First-principles data

## SrScS2 in Imma, P-1 order
AM05 results
remark: doubtful: it includes the strain energy of another functional's geometry
energy per atom referenced to the R-3m atomic arrangement: 75.95 meV/atom